Computed values

With r2SCAN, we obtain for interstitial F in InAl3As4 (P-43m) (an ordered alloy) a d$_{NN}$(F–Al) at q = +1 of 1.76 Å and a d$_{NN}$(F–Al) at q = -1 of 1.96 Å.